ordered Ge0.125Si0.875 in Pm, neutral vacancy on the silicon sublattice (site 3 of 7), periodic cell with 32 atoms
functional: r2SCAN meta-GGA
remark: doubtful: the moment doesn't fit the electron count, so bands are partly filled on this k-mesh
theoretical energy gap between occupied and unoccupied states: 0.000 eV

ScInAl2As4 in P3m1, substitutional mercury impurity at the aluminum site (site 2 of 4), doped with 25% mercury
functional: r2SCAN meta-GGA
theoretical energy gap between occupied and unoccupied states: 0.000 eV

InGaAlN3 in Cm, neutral vacancy on the indium sublattice (site 1 of 2), periodic cell with 24 atoms
functional: DFT (PBE)
theoretical energy gap between occupied and unoccupied states: 0.096 eV
theoretical maximum bandgap in the neighbourhood of the Fermi energy: 0.247 eV

BiSbSeTe2 in R3m, Sn substituting for Sb, under +2.4% of biaxial strain in the (0001) plane, 25% Sn
functional: LDA (VWN)
theoretical energy gap between occupied and unoccupied states: 0.000 eV

Cd4SSe3 in R3m, Au substituting for Cd (site 3 of 4), 25% Au
functional: DFT (PBEsol)
theoretical energy gap between occupied and unoccupied states: 0.000 eV

SnSi5 in P31m, neutral hydrogen interstitial, periodic cell with 36 atoms
functional: PW91
theoretical energy gap between occupied and unoccupied states: 0.000 eV

ordered In0.5Ga0.5As0.5Sb0.5 in R3m
functional: revPBE+D3(BJ)
theoretical energy gap between occupied and unoccupied states: 0.000 eV

ordered W0.5Mo0.5S2 in P-6m2, neutral interstitial molybdenum, -3% biaxial strain in the (0001) plane, 24-atom supercell
functional: PBE0
theoretical energy gap between occupied and unoccupied states: 0.000 eV

rubidium tetrachloroplatinate in P4/mmm, substitutional bismuth impurity at the platinum site, 1-in-4 replacement
functional: DFT (PBE)
theoretical energy gap between occupied and unoccupied states: 0.776 eV

ZrSnS2Se2 in P3m1, substitutional arsenic impurity at the sulfur site (site 1 of 2), doped with 25% arsenic
functional: PBE+D3(BJ)
theoretical energy gap between occupied and unoccupied states: 0.000 eV

iron phosphorus trisulfide, neutral vacancy on the iron sublattice in a sheet, periodic cell with 30 atoms
functional: HSEsol
theoretical energy gap between occupied and unoccupied states: 1.901 eV
total spin moment per cell: 2 μ_B
maximum spin magnetic moment on a single atom: 0.803 μ_B

ordered In0.75Ga0.25Te0.5Se0.5 in P3m1, substitutional lead impurity at the indium site (next to 1 In and 3 Se), 1-in-12 replacement
functional: PBE+D3(BJ)
theoretical energy gap between occupied and unoccupied states: 0.000 eV

Ba2AgO6I in Fm-3m, Te substituting for I, 1 in 4
functional: DFT (PBEsol)
theoretical energy gap between occupied and unoccupied states: 0.000 eV

ordered In0.25Ga0.75Sb in R3m, substitutional tellurium impurity at the antimony site (site 2 of 4), 1-in-16 replacement
functional: DFT (PBE)
theoretical energy gap between occupied and unoccupied states: 0.000 eV

Sb2Se2Te in R-3m, Si substituting for Sb, 1 in 14
functional: PBE+D3(BJ)
theoretical energy gap between occupied and unoccupied states: 0.000 eV

ordered Sn0.2Ge0.8Se0.4Te0.6 in Cm, substitutional phosphorus impurity at the selenium site (site 2 of 2), 1-in-6 replacement
functional: DFT (PBE)
theoretical energy gap between occupied and unoccupied states: 0.000 eV
theoretical maximum bandgap in the neighbourhood of the Fermi energy: 0.227 eV

WSeTe in P-6m2, substitutional bismuth impurity at the tungsten site (next to 6 Te), -0.5% biaxial strain in the (0001) plane, 1/8 doping
functional: rVV10
theoretical energy gap between occupied and unoccupied states: 0.000 eV

ordered Sn0.25Ge0.125Si0.625 in Cm, neutral vacancy on the silicon sublattice (site 3 of 3), periodic cell with 32 atoms
functional: DFT (PBE)
theoretical energy gap between occupied and unoccupied states: 0.000 eV

ordered MoS0.75Se0.5Te0.75 in P3m1, substitutional iron impurity at the molybdenum site (site 2 of 4), 1-in-12 replacement
functional: r2SCAN+rVV10
remark: doubtful: the moment doesn't fit the electron count, so bands are partly filled on this k-mesh
theoretical energy gap between occupied and unoccupied states: 0.000 eV

aluminum monoxycarbide in Ima2, substitutional selenium impurity at the oxygen site (site 2 of 2), 1-in-8 replacement
functional: DFT (PBE)
theoretical energy gap between occupied and unoccupied states: 0.000 eV

SrAgAs in P63/mmc, neutral Ag vacancy, 24-atom cell
functional: WC
theoretical energy gap between occupied and unoccupied states: 0.000 eV

MnFeC2O6 in R-3, B substituting for C, 1 in 8
functional: DFT (PBEsol)
remark: not the ground state
theoretical energy gap between occupied and unoccupied states: 0.000 eV

ordered Cd0.4Hg0.4Zn0.2Te in Cm, substitutional bismuth impurity at the cadmium site (site 2 of 2), 1-in-6 replacement
functional: DFT (PBEsol)
theoretical energy gap between occupied and unoccupied states: 0.000 eV

ordered In0.8Ga0.2As in Cm, neutral oxygen interstitial, periodic cell with 30 atoms
functional: r2SCAN meta-GGA
theoretical energy gap between occupied and unoccupied states: 0.078 eV

ordered Si0.5Sn0.25Ge0.25 in Pmm2, substitutional aluminum impurity at the silicon site (next to 4 Sn), 1-in-12 replacement
functional: r2SCAN+rVV10
theoretical energy gap between occupied and unoccupied states: 0.000 eV

TiCuAl in P3m1, substitutional zinc impurity at the copper site, doped with 11.1% zinc
functional: DFT (PBEsol)
theoretical energy gap between occupied and unoccupied states: 0.000 eV

NaCdP in P6_3mc
functional: DFT (PBE)
theoretical energy gap between occupied and unoccupied states: 0.170 eV

ScSi2NbTe8 in Cm, neutral Si vacancy (next to 1 Sc and 3 Te), 36-atom cell
functional: DFT (PBEsol)
theoretical energy gap between occupied and unoccupied states: 0.000 eV

ZnHgSTe in P3m1
functional: r2SCAN meta-GGA
theoretical energy gap between occupied and unoccupied states: 0.072 eV

Al7P2As5 in R3m, substitutional sulfur impurity at the arsenic site (site 4 of 5), 1-in-15 replacement
functional: r2SCAN meta-GGA
theoretical energy gap between occupied and unoccupied states: 0.000 eV

In3AlNP3 in Amm2, neutral In vacancy (next to 1 N), 32-atom cell
functional: r2SCAN+rVV10
theoretical energy gap between occupied and unoccupied states: 0.000 eV

ordered BiSbSe0.5Te2.5, neutral vacancy on the bismuth sublattice (next to 2 Se and 4 Te) in a sheet, periodic cell with 20 atoms
functional: RPBE
theoretical energy gap between occupied and unoccupied states: 0.000 eV